Relaxed structures from a DFT study of these cases:
- an O vacancy with 2 N in place of 2 O beside it near the interface of Al2O3 on GaN(0001)
- an O vacancy near the interface of Al2O3 on GaN(0001)

They can include metastable forms and reference structures, such as a clean host or a free molecule. Learned potentials proposed many of the starting structures, and made any amorphous part.

A periodic cell (Al52Ga75H4N77O76, charge +1, net moment 1 μB), relaxed in r2SCAN:
284
Lattice="11.4785 0 0 -0.4415 11.47 0 -0.3313 -0.3754 23.6772" pbc="T T T"
N 5.589 3.24 -0.002
N 0.796 10.102 0.025
N 8.729 2.465 0.14
N 2.526 4.026 0.071
N 10.949 4.798 0.078
N 7.845 5.489 0.064
N 6.521 0.174 0.242
N 0.329 1.702 0.191
N 4.742 6.279 0.178
N 1.672 7.074 0.25
N 6.947 8.548 0.171
N 3.882 9.362 0.153
N 9.147 10.904 0.233
N 10.031 7.821 0.326
Ga 5.138 1.483 0.663
Ga 2.149 2.213 0.684
Ga 7.341 3.731 0.699
Ga 4.304 4.475 0.75
Ga 2.529 10.634 0.727
Ga 8.297 0.722 0.836
Ga 10.473 3.029 0.754
Ga 1.209 5.25 0.778
Ga 9.575 5.993 0.8
Ga 6.548 6.75 0.789
Ga 3.465 7.581 0.816
Ga 0.331 8.375 0.824
Ga 5.644 9.828 0.812
Ga 10.95 11.343 0.771
Ga 8.679 9.109 0.869
N 5.177 1.437 2.669
N 2.11 2.202 2.669
N 10.498 2.975 2.719
N 7.39 3.726 2.7
N 4.305 4.49 2.72
N 1.221 5.262 2.736
N 6.527 6.783 2.749
N 2.539 10.618 2.704
N 10.945 11.373 2.731
N 8.281 0.685 2.777
N 9.605 6.007 2.76
N 3.433 7.562 2.758
N 0.348 8.331 2.769
N 8.713 9.094 2.805
N 5.636 9.848 2.757
Ga 3.427 0.929 3.34
Ga 0.35 1.695 3.346
Ga 5.634 3.206 3.342
Ga 6.503 0.174 3.367
Ga 8.726 2.474 3.371
Ga 2.545 3.974 3.355
Ga 10.939 4.746 3.388
Ga 7.839 5.494 3.377
Ga 4.76 6.27 3.367
Ga 1.666 7.04 3.389
Ga 10.049 7.8 3.384
Ga 6.951 8.568 3.41
Ga 3.865 9.353 3.379
Ga 0.792 10.112 3.393
Ga 9.175 10.88 3.399
N 6.513 0.158 5.324
N 3.424 0.92 5.306
N 0.344 1.686 5.312
N 8.736 2.455 5.335
N 5.642 3.209 5.309
N 2.543 3.975 5.321
N 10.937 4.743 5.344
N 7.845 5.509 5.332
N 4.76 6.281 5.323
N 1.661 7.033 5.341
N 10.05 7.799 5.344
N 3.869 9.343 5.334
N 0.784 10.099 5.342
N 6.957 8.578 5.36
N 9.177 10.868 5.352
Ga 4.317 4.494 5.94
Ga 11.384 -0.093 5.985
Ga 8.276 0.666 5.974
Ga 5.186 1.427 5.955
Ga 2.103 2.19 5.967
Ga 10.505 2.957 5.981
Ga 7.407 3.73 5.966
Ga 1.22 5.251 5.985
Ga 9.606 6.016 5.987
Ga 6.526 6.789 5.978
Ga 3.429 7.556 5.963
Ga 0.335 8.314 5.981
Ga 8.731 9.081 5.993
Ga 5.629 9.854 5.998
Ga 2.545 10.613 5.983
N -0.082 -0.113 7.936
N 8.276 0.642 7.93
N 5.187 1.415 7.904
N 2.108 2.179 7.929
N 10.519 2.944 7.941
N 7.425 3.728 7.919
N 4.333 4.5 7.89
N 1.218 5.239 7.95
N 9.607 6.005 7.944
N 6.542 6.799 7.928
N 3.428 7.548 7.907
N 0.34 8.301 7.93
N 8.744 9.072 7.948
N 2.545 10.598 7.935
N 5.628 9.849 7.958
Ga 8.744 2.421 8.543
Ga 5.65 3.197 8.499
Ga 2.58 3.966 8.527
Ga 4.772 6.297 8.535
Ga 6.507 0.167 8.615
Ga 3.434 0.903 8.578
Ga 0.349 1.652 8.603
Ga 10.918 4.736 8.604
Ga 7.842 5.518 8.601
Ga 1.672 7.038 8.566
Ga 10.063 7.781 8.596
Ga 6.973 8.584 8.593
Ga 3.858 9.316 8.597
Ga 0.79 10.07 8.601
Ga 9.19 10.862 8.59
N 5.665 3.189 10.426
N 3.412 0.894 10.537
N 8.752 2.4 10.471
N 2.633 3.962 10.481
N 4.787 6.32 10.467
N 1.668 7.015 10.515
N 10.063 7.763 10.543
N 6.979 8.617 10.548
N 3.836 9.29 10.545
N 9.215 10.871 10.53
N 6.466 0.198 10.59
N 0.351 1.622 10.58
N 10.905 4.733 10.594
N 7.815 5.519 10.579
N 0.805 10.024 10.554
Ga 7.428 3.681 11.037
Ga 4.427 4.52 11.015
Ga 1.263 5.213 11.03
Ga 2.121 2.194 11.123
Ga 10.48 2.9 11.129
Ga 8.773 9.106 11.134
Ga 8.284 0.638 11.237
Ga 5.121 1.501 11.199
Ga 6.503 6.835 11.227
Ga 3.427 7.493 11.22
Ga 0.337 8.248 11.216
Ga 5.601 9.861 11.163
Ga 2.542 10.576 11.212
Ga 9.559 6.036 11.299
Ga -0.506 11.276 11.271
H 8.33 0.501 12.769
O 7.447 3.212 12.844
O 5.22 4.739 12.756
O 1.439 5.142 12.876
O 4.688 2.071 13.019
O 1.889 2.447 12.952
O 10.466 2.97 13.03
O 9.044 9.025 12.966
O 5.193 9.842 12.967
O 9.106 6.254 13.124
N 3.435 7.165 13.134
O 6.468 7.373 13.06
O 0.353 7.952 13.121
O -0.218 10.773 13.069
O 2.587 10.853 13.079
Al 5.835 3.289 13.68
Al 0.662 3.632 13.69
Al 1.624 6.776 13.652
Al 8.14 7.744 13.793
Al 8.867 3.104 13.923
Al 4.325 5.665 13.93
Al 4.94 8.246 13.913
Al 10.613 9.275 14.047
Al 4.15 10.918 14.038
Al 1.178 11.205 14.249
Al 3.083 2.435 14.295
O -0.277 4.785 14.613
O 8.757 1.555 14.814
O 4.106 3.959 14.845
Al 9.816 5.832 14.815
O 5.678 0.503 14.972
O 8.671 4.471 15.029
O 3.241 0.793 15.118
O 0.568 0.89 15.142
O 9.615 7.706 15.083
O 4.199 9.454 15.109
O 7.136 8.519 15.229
O 0.825 9.711 15.2
O 9.562 10.407 15.175
Al 10.282 0.67 15.318
O 6.606 3.095 15.29
O 1.603 3.225 15.271
O 1.734 6.239 15.393
N 4.844 6.683 15.37
Al 7.124 1.271 15.603
Al 8.181 9.749 16.059
Al 0.517 4.993 16.182
Al 3.19 6.64 16.318
Al 6.358 7.268 16.299
Al 7.497 4.428 16.408
Al 4.613 0.924 16.473
O 7.343 11.198 16.536
Al 0.829 2.124 16.586
O 10.532 5.95 16.594
O 10.495 1.715 16.727
Al 4.396 4.057 16.662
O 7.739 6.265 16.734
Al 1.142 9.164 16.826
Al 4.14 9.28 16.829
O 2.695 8.217 16.936
Al 9.702 7.466 17
O 6.224 1.507 17.212
O 3.884 2.454 17.17
O 5.931 4.513 17.425
O 3.243 5.252 17.423
O -0.336 8.517 17.41
O 0.442 3.756 17.467
O 5.426 8.218 17.517
O 8.752 8.977 17.513
O 4.04 10.892 17.51
O 8.682 3.901 17.712
Al 9.613 2.459 18.004
Al 7.192 0.403 18.073
O 1.672 1.455 18.062
O 1.63 9.937 18.42
O 8.591 1.182 18.721
Al 10.167 9.388 18.747
Al 9.004 5.297 18.816
Al 3.315 2.345 18.879
O 9.627 6.984 18.853
O -0.661 11.093 18.894
Al 1.518 0.022 19.115
Al 5.851 4.637 19.24
Al 5.083 7.742 19.22
Al 0.397 3.544 19.324
Al 2.898 5.389 19.345
O 1.575 6.673 19.318
O 5.961 10.842 19.27
O 10.688 2.222 19.405
O 2.222 3.705 19.412
O 4.639 6.053 19.425
O 3.732 8.878 19.449
Al 4.114 10.731 19.423
O 3.412 0.668 19.636
O 10.668 4.892 19.563
Al 1.845 8.494 19.568
Al 9.956 0.545 19.704
O 4.828 3.237 19.672
O 7.497 5.114 19.777
Al -0.277 6.699 19.756
O 8.812 10.22 19.805
Al 7.156 9.756 19.948
O 6.571 8.146 19.985
O -0.03 8.577 19.961
O 1.482 -0.252 21.04
O 0.561 3.613 21.303
O 2.994 5.233 21.299
O 3.933 10.649 21.339
O 9.424 0.733 21.446
O 6.74 2.076 21.373
O 1.962 8.66 21.396
O 10.784 6.366 21.53
Al 3.108 0.498 21.636
O 3.419 2.316 21.608
Al 5.232 2.921 21.555
O 8.95 3.861 21.603
O 5.759 4.769 21.559
Al 7.571 5.114 21.697
O 4.813 7.663 21.696
Al 0.402 9.588 21.712
O 7.172 9.813 21.726
Al 2.248 3.68 21.832
Al 10.617 4.536 21.812
O 8.009 6.912 21.754
Al 8.357 2.152 21.931
Al 6.633 8.094 21.921
O 10.053 9.229 21.869
Al 4.452 5.916 21.993
Al 3.6 9.008 21.962
Al 8.789 10.49 22.037
Al 9.624 7.519 22.178
H -0.035 1.316 22.846
H 6.236 -0.237 22.898
H 1.337 6.723 22.906
N 3.065 0.516 23.635

A periodic cell (Al52Ga75H4N77O76, charge +2), relaxed in r2SCAN:
284
Lattice="11.4785 0 0 -0.4415 11.47 0 -0.3313 -0.3754 23.6772" pbc="T T T"
N 7.862 5.503 0.041
N 8.743 2.461 0.135
N 2.529 4.019 0.107
N 10.959 4.791 0.122
N 0.799 10.093 0.057
N 6.541 0.173 0.248
N 0.344 1.69 0.211
N 4.749 6.272 0.167
N 6.962 8.555 0.156
N 3.899 9.364 0.185
N 1.682 7.066 0.27
N 10.043 7.834 0.315
N 9.153 10.889 0.308
Ga 5.169 1.489 0.697
Ga 2.162 2.204 0.729
Ga 7.361 3.744 0.696
Ga 10.483 3.014 0.782
Ga 4.319 4.477 0.773
Ga 1.221 5.249 0.827
Ga 9.58 6 0.818
Ga 6.557 6.75 0.785
Ga 3.48 7.572 0.836
Ga 5.665 9.826 0.836
Ga 2.55 10.63 0.766
Ga 10.969 11.34 0.821
Ga 8.302 0.734 0.876
Ga 0.344 8.359 0.857
Ga 8.681 9.082 0.911
N 5.198 1.434 2.685
N 2.126 2.196 2.697
N 10.518 2.967 2.736
N 7.407 3.724 2.695
N 4.32 4.484 2.734
N 6.539 6.776 2.746
N 2.553 10.61 2.726
N 8.3 0.682 2.801
N 1.238 5.257 2.769
N 9.624 6.004 2.769
N 3.447 7.551 2.773
N 0.365 8.321 2.792
N 8.732 9.077 2.831
N 5.656 9.84 2.773
N 10.969 11.364 2.761
Ga 6.519 0.168 3.38
Ga 3.444 0.923 3.358
Ga 0.365 1.689 3.375
Ga 8.744 2.478 3.382
Ga 5.652 3.208 3.352
Ga 2.562 3.971 3.384
Ga 10.954 4.741 3.409
Ga 7.853 5.493 3.38
Ga 4.774 6.264 3.38
Ga 1.685 7.035 3.419
Ga 10.071 7.789 3.412
Ga 6.964 8.554 3.424
Ga 3.88 9.343 3.392
Ga 0.81 10.1 3.425
Ga 9.195 10.87 3.411
N 6.537 0.144 5.333
N 3.44 0.902 5.322
N 0.367 1.671 5.338
N 8.769 2.45 5.342
N 5.661 3.202 5.321
N 7.871 5.499 5.339
N 4.776 6.266 5.34
N 3.883 9.324 5.347
N 2.561 3.965 5.352
N 10.966 4.731 5.368
N 1.686 7.02 5.374
N 10.086 7.78 5.369
N 6.984 8.557 5.372
N 0.809 10.078 5.374
N 9.212 10.85 5.359
Ga 8.316 0.652 5.947
Ga 5.205 1.413 5.944
Ga 2.127 2.174 5.979
Ga 10.538 2.946 5.996
Ga 7.433 3.715 5.953
Ga 4.335 4.481 5.957
Ga 1.245 5.242 6.015
Ga 9.636 5.998 5.995
Ga 6.544 6.766 5.976
Ga 3.452 7.539 5.986
Ga 0.367 8.294 6.017
Ga 8.765 9.062 5.985
Ga 5.647 9.83 5.979
Ga 2.57 10.594 6.002
Ga -0.504 11.36 6.002
N 8.333 0.628 7.896
N 5.202 1.392 7.895
N 2.13 2.161 7.946
N 7.453 3.704 7.91
N 4.343 4.481 7.923
N 6.554 6.767 7.933
N 3.45 7.528 7.948
N 8.79 9.05 7.943
N 5.645 9.815 7.937
N 10.566 2.935 7.975
N 1.248 5.237 8.006
N 9.643 5.982 7.964
N 0.378 8.274 7.984
N 2.569 10.574 7.967
N -0.481 11.34 7.965
Ga 6.559 0.141 8.508
Ga 8.778 2.404 8.509
Ga 5.675 3.172 8.462
Ga 2.586 3.936 8.549
Ga 7.009 8.565 8.529
Ga 3.446 0.886 8.58
Ga 0.389 1.633 8.629
Ga 10.953 4.727 8.63
Ga 7.869 5.494 8.565
Ga 4.786 6.278 8.557
Ga 1.712 7.028 8.632
Ga 10.094 7.758 8.609
Ga 3.881 9.297 8.61
Ga 0.818 10.048 8.637
Ga 9.226 10.842 8.568
N 6.566 0.155 10.444
N 8.795 2.393 10.447
N 5.697 3.143 10.397
N 2.62 3.92 10.525
N 7.84 5.489 10.542
N 4.791 6.276 10.526
N 7.026 8.593 10.473
N 9.257 10.848 10.517
N 3.427 0.879 10.553
N 0.397 1.602 10.641
N 1.727 7.002 10.642
N 10.093 7.724 10.574
N 3.869 9.271 10.59
N 0.829 9.987 10.614
N 10.951 4.727 10.687
Ga 7.456 3.657 10.966
Ga 4.437 4.444 10.957
Ga 5.675 9.859 11.03
Ga 5.223 1.383 11.05
Ga 10.511 2.874 11.108
Ga 1.311 5.201 11.087
Ga 6.542 6.821 11.125
Ga 8.8 9.085 11.093
Ga 8.326 0.615 11.162
Ga 2.155 2.166 11.238
Ga 2.562 10.568 11.245
Ga 9.547 6.008 11.308
Ga 3.486 7.491 11.345
Ga 0.354 8.213 11.287
Ga -0.484 11.251 11.287
H 8.363 0.577 12.701
O 7.412 3.25 12.795
O 4.735 4.3 12.822
O 5.115 1.465 12.924
O 6.529 7.42 12.904
O 9.041 9.019 12.946
O 5.381 10.024 12.854
O 1.632 5.087 13.034
O 1.83 2.493 13.126
O 10.425 2.958 13.053
O 8.931 6.175 13.13
O -0.242 10.785 13.112
O 2.59 10.914 13.13
O 0.207 7.904 13.21
N 3.898 7.106 13.341
Al 5.792 3.012 13.518
Al 0.473 3.693 13.701
Al 3.51 5.254 13.698
Al 8.121 7.717 13.69
Al 8.796 2.905 13.841
Al 5.271 8.472 13.772
Al 4.288 11.129 13.794
Al 10.575 9.275 14.034
Al 0.976 6.567 14.141
Al 1.154 11.233 14.299
O -0.372 5.182 14.468
N 2.858 6.837 14.473
Al 2.597 2.522 14.745
O 8.617 1.399 14.787
Al 9.391 5.759 14.858
O 3.689 3.946 15.023
O 6.908 8.613 14.967
O 4.289 9.438 14.953
O 5.527 0.441 15.143
O 8.803 4.096 15.094
O 9.576 7.659 15.09
O 0.422 0.89 15.203
O 6.436 3.004 15.195
O 0.738 9.755 15.247
O 9.463 10.319 15.207
O 3.003 0.905 15.291
Al 10.142 0.579 15.358
O 1.096 3.342 15.419
Al 6.998 1.219 15.657
O 7.387 6.025 15.809
Al 7.993 9.746 15.938
O 0.968 6.373 16.046
Al 7.347 4.259 16.267
Al 0.028 4.883 16.311
Al 2.649 6.713 16.311
Al 6.772 7.514 16.424
Al 4.478 0.915 16.544
Al 4.065 9.267 16.643
O 7.258 11.157 16.603
Al 0.526 1.99 16.739
Al 4.26 4.098 16.737
O 9.97 5.8 16.767
O 10.262 1.468 16.868
O 2.557 8.349 16.932
Al 1.021 9.311 16.904
Al 9.719 7.573 16.993
O 3.777 2.48 17.248
O 8.108 8.425 17.152
O 6.141 1.518 17.265
O 5.264 7.979 17.262
O 5.857 4.533 17.383
O 3.207 5.405 17.368
O 10.863 8.863 17.424
O -0.037 3.598 17.543
O 3.961 10.82 17.483
O 8.494 3.877 17.695
Al 7.123 0.424 18.136
O 1.492 1.447 18.14
Al 9.517 2.508 18.063
O 1.542 9.966 18.521
Al 9.077 5.335 18.678
O 8.464 1.249 18.814
O 9.677 7.126 18.866
Al 3.325 2.394 18.991
Al 5.025 7.688 19.071
Al 10.301 9.415 19.064
Al 5.875 4.647 19.233
Al 1.533 0.068 19.271
O 2.139 3.753 19.284
O 1.575 6.688 19.329
O 8.689 10.152 19.343
O 5.891 10.805 19.263
O -0.637 11.106 19.281
Al 0.31 3.509 19.402
Al 2.871 5.405 19.354
O 4.614 6.023 19.416
O 3.718 8.837 19.392
Al 4.066 10.689 19.395
O 10.552 2.236 19.512
O 10.67 4.952 19.509
O 3.388 0.668 19.602
Al 1.89 8.49 19.619
Al 9.846 0.554 19.714
O 4.819 3.265 19.683
O 7.538 5.194 19.689
Al -0.261 6.684 19.819
O 6.496 8.107 19.856
Al 7.12 9.7 19.863
O 0.046 8.525 20.04
O 1.559 -0.238 21.163
O 0.555 3.648 21.306
O 2.999 5.2 21.29
O 3.935 10.636 21.32
O 9.316 0.639 21.437
O 6.727 2.087 21.36
O 2.004 8.665 21.436
O 5.792 4.791 21.512
O 3.389 2.326 21.564
Al 5.242 2.945 21.588
O 8.955 3.862 21.593
O 10.767 6.352 21.56
O 7.245 9.751 21.626
Al 3.149 0.494 21.722
Al 7.601 5.138 21.659
O 8.016 6.937 21.708
O 4.825 7.665 21.709
O 10.027 9.283 21.77
Al 0.456 9.619 21.801
Al 8.338 2.144 21.931
Al 2.234 3.688 21.908
Al 10.604 4.533 21.91
Al 6.626 8.076 21.905
Al 4.461 5.915 21.983
Al 3.633 9.011 22.012
Al 9.617 7.547 22.176
Al 8.757 10.486 22.171
H 6.25 -0.222 22.904
H -0.002 1.29 22.866
H 1.344 6.712 22.927
N 3.097 0.522 23.674
N 5.264 2.873 23.664

A periodic cell (Al52Ga75H4N77O76, charge +2), relaxed in r2SCAN:
284
Lattice="11.4785 0 0 -0.4415 11.47 0 -0.3313 -0.3754 23.6772" pbc="T T T"
N 7.83 5.48 0.034
N 0.785 10.079 0.043
N 8.717 2.442 0.13
N 2.504 4.009 0.088
N 10.933 4.778 0.102
N 6.931 8.535 0.141
N 6.516 0.155 0.238
N 0.321 1.678 0.196
N 4.723 6.268 0.163
N 3.876 9.34 0.17
N 1.655 7.054 0.256
N 10.016 7.815 0.296
N 9.134 10.877 0.28
Ga 5.143 1.472 0.687
Ga 2.143 2.191 0.706
Ga 7.333 3.722 0.693
Ga 10.457 3.001 0.768
Ga 4.295 4.46 0.759
Ga 1.194 5.235 0.807
Ga 9.552 5.983 0.8
Ga 6.533 6.733 0.78
Ga 3.449 7.558 0.833
Ga 0.316 8.346 0.839
Ga 5.641 9.812 0.826
Ga 2.529 10.616 0.755
Ga 10.947 11.326 0.804
Ga 8.279 0.713 0.861
Ga 8.659 9.072 0.888
N 5.171 1.422 2.677
N 2.101 2.185 2.678
N 10.486 2.955 2.722
N 7.377 3.711 2.69
N 4.294 4.476 2.722
N 6.51 6.768 2.739
N 2.53 10.599 2.716
N 10.938 11.352 2.746
N 8.268 0.667 2.787
N 1.209 5.246 2.751
N 9.591 5.994 2.754
N 3.42 7.543 2.767
N 0.334 8.311 2.775
N 8.698 9.069 2.811
N 5.627 9.829 2.762
Ga 3.417 0.914 3.348
Ga 5.622 3.195 3.345
Ga 6.489 0.156 3.374
Ga 0.339 1.679 3.353
Ga 8.71 2.462 3.37
Ga 2.535 3.96 3.364
Ga 10.922 4.731 3.387
Ga 7.821 5.481 3.37
Ga 4.747 6.254 3.374
Ga 1.655 7.025 3.4
Ga 10.037 7.782 3.393
Ga 6.934 8.547 3.418
Ga 3.856 9.333 3.389
Ga 0.782 10.091 3.406
Ga 9.161 10.86 3.401
N 6.5 0.135 5.329
N 3.414 0.898 5.313
N 0.338 1.665 5.315
N 8.722 2.435 5.331
N 5.629 3.193 5.316
N 2.536 3.958 5.331
N 10.929 4.725 5.344
N 7.83 5.493 5.327
N 4.748 6.263 5.336
N 3.86 9.32 5.346
N 1.656 7.015 5.353
N 10.045 7.781 5.351
N 6.945 8.556 5.369
N 0.778 10.074 5.355
N 9.167 10.847 5.352
Ga 5.178 1.405 5.949
Ga 4.309 4.475 5.946
Ga 8.267 0.643 5.96
Ga 2.098 2.171 5.96
Ga 10.494 2.933 5.959
Ga 7.399 3.71 5.952
Ga 1.214 5.232 5.981
Ga 9.595 5.995 5.969
Ga 6.516 6.767 5.977
Ga 3.42 7.535 5.973
Ga 0.332 8.289 5.985
Ga 8.722 9.061 5.984
Ga 5.62 9.832 5.999
Ga 2.541 10.59 5.985
Ga 10.934 11.354 5.975
N 8.263 0.617 7.92
N 5.176 1.39 7.904
N 2.103 2.164 7.93
N 10.506 2.917 7.92
N 7.416 3.707 7.911
N 4.323 4.486 7.916
N 9.594 5.985 7.93
N 6.528 6.778 7.94
N 3.416 7.531 7.939
N 0.34 8.272 7.948
N 8.734 9.053 7.945
N 2.542 10.575 7.949
N -0.532 11.336 7.934
N 1.214 5.225 7.962
N 5.615 9.826 7.972
Ga 8.731 2.394 8.511
Ga 5.646 3.169 8.473
Ga 2.564 3.947 8.526
Ga 4.762 6.286 8.541
Ga 6.499 0.147 8.602
Ga 3.421 0.886 8.566
Ga 0.341 1.638 8.57
Ga 10.903 4.708 8.554
Ga 7.833 5.494 8.576
Ga 1.666 7.014 8.585
Ga 10.05 7.76 8.565
Ga 6.965 8.568 8.579
Ga 3.851 9.3 8.607
Ga 0.782 10.053 8.582
Ga 9.176 10.845 8.567
N 8.737 2.365 10.444
N 5.666 3.153 10.41
N 3.394 0.875 10.537
N 2.618 3.947 10.512
N 10.891 4.691 10.531
N 4.776 6.311 10.513
N 10.053 7.736 10.52
N 6.977 8.598 10.549
N 0.799 10.008 10.547
N 9.204 10.855 10.519
N 6.457 0.176 10.591
N 0.348 1.618 10.553
N 7.813 5.489 10.57
N 1.67 6.984 10.598
N 3.837 9.271 10.595
Ga 7.431 3.647 11.003
Ga 4.432 4.481 10.951
Ga 1.214 5.16 11.027
Ga 2.106 2.172 11.123
Ga 10.458 2.871 11.081
Ga 8.776 9.087 11.097
Ga 8.277 0.619 11.232
Ga 5.107 1.468 11.172
Ga 9.585 5.982 11.223
Ga 6.522 6.813 11.198
Ga 3.433 7.49 11.245
Ga 0.311 8.245 11.18
Ga 5.614 9.846 11.162
Ga 2.528 10.565 11.211
Ga -0.511 11.288 11.201
O 5.227 4.652 12.725
H 8.323 0.475 12.772
O 7.463 3.168 12.823
O 1.118 5.07 12.9
O 4.659 2.026 13.017
O 1.851 2.412 12.972
O 10.411 2.913 12.977
O 9.072 8.992 12.958
O 5.279 9.858 13.002
O -0.206 10.858 13.018
O 9.267 6.168 13.078
O 6.578 7.331 13.053
O 0.251 8.002 13.125
O 2.596 10.824 13.088
N 3.179 6.895 13.24
Al 5.868 3.199 13.621
Al 1.33 6.681 13.648
Al 0.545 3.508 13.732
Al 8.262 7.593 13.668
Al 4.13 5.395 13.792
Al 8.865 3.164 13.927
Al 10.646 9.413 13.929
Al 4.151 10.925 14.042
Al 5.39 8.436 14.127
Al 1.622 -0.207 14.228
Al 3.034 2.4 14.315
N 4.136 6.986 14.65
O 10.967 4.475 14.781
O 8.748 1.643 14.875
O 4.015 3.95 14.851
Al 9.75 5.759 14.871
O 5.648 0.544 14.977
O 8.44 4.58 14.988
O 3.185 0.766 15.126
O 0.507 0.922 15.107
O 9.349 7.55 15.14
O 9.511 10.404 15.11
O 6.893 8.533 15.198
O 4.294 9.541 15.176
O 0.732 9.769 15.165
Al 10.231 0.68 15.336
O 6.519 3.074 15.281
O 1.577 3.198 15.308
O 1.413 6.217 15.376
Al 7.089 1.315 15.621
Al 8.068 9.8 15.883
Al 2.911 6.712 16.137
Al 0.402 4.896 16.231
Al 7.388 4.369 16.431
O 7.788 -0.23 16.505
Al 4.592 0.909 16.491
Al 0.794 2.062 16.621
O 10.509 5.989 16.627
Al 4.275 4.055 16.666
O 10.487 1.55 16.836
Al 6.906 7.661 16.837
O 2.521 8.275 16.831
Al 0.994 9.271 16.819
Al 4.03 9.261 16.858
Al 9.651 7.503 17.016
O 7.773 6.164 17.061
O 6.194 1.497 17.237
O 3.837 2.442 17.163
O 3.191 5.364 17.25
O 8.24 8.727 17.274
O 5.824 4.521 17.383
O 5.267 8.014 17.415
O 10.864 8.805 17.354
O 0.315 3.66 17.481
O 3.994 10.884 17.53
O 8.637 3.845 17.643
Al 9.617 2.468 18.021
Al 7.198 0.407 18.081
O 1.667 1.413 18.075
O 1.543 9.926 18.427
Al 8.892 5.384 18.646
O 8.557 1.216 18.748
O 9.614 7.104 18.849
Al 3.289 2.336 18.89
Al 10.306 9.425 18.968
Al 1.57 0.036 19.203
Al 5.808 4.608 19.236
Al 4.994 7.678 19.213
O 5.955 10.804 19.234
O -0.602 11.115 19.152
Al 0.331 3.573 19.345
O 2.18 3.729 19.311
O 1.548 6.666 19.284
O 3.69 8.871 19.333
O 10.596 4.935 19.427
Al 2.84 5.39 19.366
O 4.564 5.996 19.395
Al 4.123 10.728 19.43
O 10.651 2.233 19.457
O 8.755 10.177 19.479
O 3.405 0.651 19.65
Al 1.843 8.477 19.576
Al 9.916 0.558 19.712
O 4.793 3.206 19.657
O 7.464 5.095 19.731
Al -0.319 6.65 19.752
O 6.533 8.1 19.854
Al 7.16 9.698 19.872
O 0.013 8.513 19.978
O 1.546 -0.276 21.115
O 0.542 3.686 21.268
O 2.96 5.216 21.293
O 3.955 10.613 21.326
O 9.35 0.655 21.428
O 6.709 2.061 21.356
O 1.985 8.644 21.395
O 5.734 4.759 21.519
O 10.741 6.333 21.512
O 3.378 2.317 21.595
Al 5.209 2.91 21.573
O 8.935 3.834 21.592
O 4.8 7.65 21.623
O 7.234 9.743 21.636
Al 3.133 0.485 21.691
Al 7.56 5.093 21.66
O 7.994 6.901 21.699
O 10.038 9.254 21.784
Al 0.439 9.599 21.783
Al 8.322 2.127 21.928
Al 2.215 3.68 21.881
Al 10.578 4.523 21.883
Al 6.626 8.062 21.902
Al 4.427 5.896 21.991
Al 3.604 8.996 22.005
Al 8.768 10.477 22.135
Al 9.602 7.52 22.154
H 6.223 -0.242 22.895
H -0.034 1.281 22.852
H 1.324 6.696 22.912
N 3.074 0.499 23.654
N 5.242 2.853 23.663
